Simulation summary

MgVO3 (Pnma)
functional: r2SCAN+U
averaged Mg self-IFC: 128 N/m
averaged V self-IFC: 351 N/m
averaged O self-IFC: 209 N/m